First-principles data

When Y2Ir6Al in C2/m (on the lattice of Y2Pt6Al) is calculated with SG4, the electronic density of states near the Fermi level (within about 0.2 eV) is 0.739 states/eV per atom.
When Co2PtAl4 intermetallic in Imm2 is calculated with HSE03, the electronic density of states near the Fermi level (within about 0.2 eV) is 0.275 states/eV per atom.
When W2Mo2CrN5 (tungsten molybdenum chromium nitride) in P3m1 is calculated with DFT-PBEsol, the electronic density of states near the Fermi level (within about 0.2 eV) is 0.615 states/eV per atom.
When MnRhPtNi intermetallic in Pmmm is calculated with DFT-PBEsol, the electronic density of states near the Fermi level (within about 0.2 eV) is 1.077 states/eV per atom, the Fermi-surface average of v_F is 2.897 10⁵ m/s, the electron spin polarization in an energy window around E_F is 39.97 % and the maximum spin magnetic moment on a single atom is 2.994 Bohr magnetons.
We ran DFT-PBEsol on ordered Ta0.25Nb0.75B in Pm-3m (+1.6% strain along [110], no Poisson relaxation) and found that its electronic density of states near the Fermi level (within about 0.2 eV) is 0.219 states/eV per atom, its elastic strain energy is 4.289 meV per atom and its uniaxial stress (tension positive) is 7.029 GPa.
We ran hybrid DFT (HSE06) on Ir3Ge (iridium germanide) in Pm-3m (cell parameters taken from Ni3Ge) and found that its electronic density of states near the Fermi level (within about 0.2 eV) is 0.638 states/eV per atom, its Fermi-surface average of v_F is 3.626 10⁵ m/s, its VRH shear modulus G is 278.8 GPa, its Young's modulus E in the Hill approximation is 760.6 GPa, its second-order elastic constant C11 is 1115 GPa and its second-order elastic constant C12 is 841.1 GPa.
When YPd5Al4 intermetallic in P4/mmm is calculated with vdW-DF2 (remark: doubtful), the electronic density of states near the Fermi level (within about 0.2 eV) is 0.393 states/eV per atom.
When Co2Pd2GeSi in P4mm is calculated with rev-vdW-DF2+SOC, the electronic density of states near the Fermi level (within about 0.2 eV) is 1.208 states/eV per atom, the maximum spin magnetic moment on a single atom is 0.753 Bohr magnetons and the maximum on-site orbital magnetic moment (absolute value) is 0.121 Bohr magnetons.